crystal	system	method	remark	result
Ni(CH2CHCH2)* on the Ni-terminated δ-Ni2Si(100) surface (axes b < a < c)	-	optB88-vdW//rev-vdW-DF2	the same calculation in rev-vdW-DF2 missed its lab check	energy of formation from Ni(s), CH4(g) and H2(g) 2.06 eV
one absorbed water molecule (undissociated or split into a hydroxyl pair) in amorphous InGaZnO4 at a reduced mass density of 4.75 g/cm³	at a site beside a void where it rests at charge 0 as two hydroxyls, with O bonded to Zn at 2.00 Å, In at 2.30 Å, In at 2.51 Å, and O bonded to Zn at 2.01 Å, In at 2.19 Å, Fermi level at the conduction band minimum, against water vapour	HISS	a learned potential made the glass; not checked against measurements, and a related check on crystals missed; without dispersion; one site in one model	E_f (q = 0) -0.90 eV
adsorbed Al(CH3)2ClI on Al-terminated θ-CuAl2(001)	-	r²SCAN+rVV10//rev-vdW-DF2	the same calculation in rev-vdW-DF2 missed its lab check	formation energy E_f with respect to solid aluminum and gaseous CH4, HCl, HI and H2 -2.82 eV
atomic H adsorbed on Si-terminated tetragonal MoSi2(112) precovered with 9.7 F per nm²	1.24 nm² cell	RPBE//rev-vdW-DF2	the same calculation in rev-vdW-DF2 missed its lab check on clean surfaces; the surface itself rearranges; may include a further rebuilding of the surface	E_form (ref. H2(g)) -0.15 eV; change in adsorbate binding energy from the clean surface (positive = weakened, negative = strengthened) 0.32 eV
N-doped amorphous In-Ga-O (one N_O, In:Ga = 1:1)	O site with Ga–O = 1.83 Å and In–O = 2.09, 2.10 Å before defect formation, E_F = E_CBM, chemical potentials from ½N2 and ½O2	HSE06	a learned potential made the glass; not checked against measurements, and a related check on crystals missed; one site in one model	E_f (q = -1) 4.24 eV
SiI2OH on the Ru/Si-terminated CsCl-type RuSi(110) surface	-	RPBE//rev-vdW-DF2	the same calculation in rev-vdW-DF2 missed its lab check	E_f (vs. H2O(g), SiH4(g), HI(g), H2(g)) -2.83 eV
COOH on Co/Si-terminated CoSi(100)	-	RPBE//rev-vdW-DF2	the same calculation in rev-vdW-DF2 missed its lab check	energy of formation from H2O(g), CH4(g) and H2(g) 1.73 eV
O_i in a-In-Ga-Zn-O (In:Ga:Zn = 2:1:2)	at a site where it rests at charge 0 as a peroxide ion, with O bonded to Zn at 1.99 Å, Zn at 2.05 Å, and O bonded to Ga at 2.10 Å, In at 2.24 Å, Zn at 2.25 Å, Fermi level at the conduction band minimum, against ½O2	DD-PBE0	a learned potential made the glass; not checked against measurements, and a related check on crystals missed; one site in one model	E_f (q = 0) 0.84 eV; E_f (q = -2) -1.26 eV
SiH3SiH2SiH2 adsorbed on Ni/Si-terminated NiSi(010) (axes b < a < c)	-	optB88-vdW//rev-vdW-DF2	the same calculation in rev-vdW-DF2 missed its lab check	energy of formation from SiH4(g) and H2(g) -1.37 eV
SiF adsorbate on IrSi(011) with Si termination, indexed with axes b < a < c	-	RPBE//rev-vdW-DF2	the same calculation in rev-vdW-DF2 missed its lab check	energy of formation from HF(g), SiH4(g) and H2(g) -1.80 eV
O interstitial near the amorphous HfO2/amorphous InGaZnO4 interface	0.5 Å into the amorphous HfO2 from interface 1, bonded to 1 O + 1 Zn at charge +2, bonded to 1 Hf + 1 In + 1 Zn at charge -2, Fermi level at the VBM of amorphous InGaZnO4, against O2 molecules	r2SCAN	one site in one model; its depth differs with its charge; not checked against measurements	E_f (q = +1) 0.25 eV; E_f (q = -1) 1.89 eV
CH2CH on CH3C/Rh(111) at a precoverage of 6.0 CH3C/nm²	1.01 nm² surface supercell	optB88-vdW//rev-vdW-DF2	the same calculation in rev-vdW-DF2 missed its lab check on clean surfaces	energy of formation from CH4(g) and H2(g) 1.88 eV; change in adsorbate binding energy from the clean surface (positive = weakened, negative = strengthened) 0.26 eV
CHCCHCH(C)O* on Mo(111)	-	optB88-vdW//rev-vdW-DF2	the same calculation in rev-vdW-DF2 missed its lab check; some starts fell apart, so it may be short-lived	energy of formation from CH4(g), H2O(g) and H2(g) 4.17 eV
Ti(CH3CH(CH3)O) adsorbed on Si/Ti-terminated Ti5Si3(0001)	-	rev-vdW-DF2	this method missed its lab check; the program warned about an electronic state	E_form using solid Ti and CH4, H2O and H2 gases as references -0.23 eV
NbF/NbSi2(10-12) (Si-terminated)	-	RPBE//rev-vdW-DF2	the same calculation in rev-vdW-DF2 missed its lab check	energy of formation from Nb(s), HF(g) and H2(g) -1.88 eV
fluorine substituting for oxygen in amorphous indium gallium zinc oxide (In:Ga:Zn = 3:2:1)	E_F at the CB minimum, chemical potentials set to half the F2 and O2 energies, oxygen site previously 1.82 Å from Ga, 1.88 Å from Zn and 2.14 Å from In	r2SCAN	a learned potential made the glass; not checked against measurements; one site in one model; in a larger cell the conduction band may take its electrons	E_f (q = -1) 0.90 eV
ZnCl adsorbed on Ru(0001)	-	RPBE//rev-vdW-DF2	the same calculation in rev-vdW-DF2 missed its lab check; some starts fell apart, so it may be short-lived	energy of formation from Zn(s), HCl(g) and H2(g) -1.52 eV
interstitial carbon close to the interface of SiO2 with the (1-100) face of 4H-SiC	0.9 Å into the 4H-SiC from interface 1, bonded to 3 C at charge +2, bonded to 3 C + 1 Si at charge -4, Fermi level at the VBM of 4H-SiC, against graphite	HISS	one site in one model; includes a wider rearrangement of the stack; not checked against measurements	E_f (q = +2) 0.93 eV
chlorine substituting for oxygen in amorphous indium gallium zinc oxide (In:Ga:Zn = 1:2:1)	at an O site originally bonded to Ga at 1.84 Å, Zn at 1.88 Å, Ga at 1.88 Å, Fermi level at the conduction band minimum, against ½Cl2 and ½O2	DD-PBE0	a learned potential made the glass; not checked against measurements; one site in one model; may include the glass's own relaxation; the ion has left its site, so it's more like an interstitial near a neutral vacancy; includes a lasting rearrangement of the glass	E_f (q = -1) 3.66 eV
a-HfO2/a-Al2O3 interface with a nearby oxygen vacancy	z = 1.0 Å into a-Al2O3 (z = 0 at interface 2), bonding neighbors: 2 Al, 1 Hf, E_F = 0 at the a-HfO2 VBM, O2 molecules as chemical potential reference	HSE06	one site in one model; not checked against measurements	E_f (q = +1) 2.89 eV; E_f (q = 0) 6.26 eV
SiHI* on Si-terminated TiSi(210) (cell axes b < c < a)	-	rev-vdW-DF2	this method missed its lab check	energy of formation from SiH4(g), HI(g) and H2(g) -1.88 eV
F-doped amorphous In-Ga-O (one F_O, In:Ga = 2:1)	site mean, E_F set to the CBM, μ values = ½E(F2) and ½E(O2)	DD-PBE0	a learned potential made the glass; not checked against measurements; some of its traps are shallow in r2SCAN, and may ionise in a larger cell	E_f (q = -1) 0.89 eV
oxygen vacancy in amorphous In–Ga–Zn–O (In:Ga:Zn = 5:1:6)	averaged across sites, E_F at the CBM, relative to half the O2 energy	HSE06 (relaxed in HSE06)	a learned potential made the glass; not checked against measurements	E_f (q = +2) 2.80 eV
interstitial O2 in amorphous In-Ga-O (In:Ga = 3:1)	site next to a void, relaxing at q = 0 to triplet O2 with no O–metal bonds, Fermi level at the CBM, referenced to gas-phase O2	r2SCAN	a learned potential made the glass; not checked against measurements, and a related check on crystals missed; without dispersion; one site in one model	E_f (q = 0) 0.80 eV; E_f (q = -1) 0.43 eV; E_f (q = -2) 0.52 eV
an interstitial N2 molecule in amorphous In-Zn oxide (In:Zn = 1:3)	at a site beside a void where it rests at charge 0 as an N2 molecule, with N bonded to no metal, and N bonded to no metal, Fermi level at the conduction band minimum, against N2 gas	HISS	a learned potential made the glass; not checked against measurements; without dispersion; one site in one model	E_f (q = 0) 1.94 eV
O interstitial near the amorphous Al2O3/amorphous InGaZnO4 interface	site in a-InGaZnO4 at 2.3 Å from interface no. 1, bound to 2 O in the +2 state and to 2 Ga plus 1 Zn in the -2 state, Fermi energy at the a-InGaZnO4 valence band edge, vs. O2 molecules	HISS	one site in one model; includes a wider rearrangement of the stack; not checked against measurements	E_f (q = +2) -2.13 eV
BBB* on Ir(111)	-	rev-vdW-DF2	this method missed its lab check	energy of formation from BH3(g) and H2(g) -4.16 eV
CH3O on Co/Si-terminated CoSi2(110)	-	RPBE//rev-vdW-DF2	the same calculation in rev-vdW-DF2 missed its lab check	energy of formation from CH4(g), H2O(g) and H2(g) 0.56 eV
SiH3(ads) on C54-TiSi2(111) (Si-term., 7.3 Cl/nm² preadsorbed)	1.36 nm² surface supercell	rev-vdW-DF2	this method missed its lab check on clean surfaces; the surface itself rearranges; the layer rearranges into a lower form than its reference; an adsorbed state may be short-lived; the layer has a lower arrangement that the search missed; may include a further rebuilding of the surface	energy of formation from SiH4(g) and H2(g) -0.43 eV; change in adsorbate binding energy from the clean surface (positive = weakened, negative = strengthened) -0.03 eV
Mo(CO)2(ads) on β-Mo2N(001) (Mo/N-term.)	-	rev-vdW-DF2	this method missed its lab check; the surface itself rearranges	E_form using solid Mo and CH4, H2O and H2 gases as references 2.51 eV
fluorine substituting for oxygen in amorphous indium gallium zinc oxide (In:Ga:Zn = 1:4:1)	in place of O that was bonded to Zn at 1.96 and 1.98 Å, Ga at 2.02 Å and In at 2.17 Å, Fermi energy at the conduction band edge, with respect to ½F2 and ½O2	DD-PBE0	a learned potential made the glass; not checked against measurements; one site in one model	E_f (q = +1) -0.07 eV; E_f (q = -1) -0.50 eV
C(CH2)CCHCHCH ring adsorbed on Al/Sc-terminated Al3Sc(111)	-	optB88-vdW//rev-vdW-DF2	the same calculation in rev-vdW-DF2 missed its lab check	energy of formation from CH4(g) and H2(g) 5.83 eV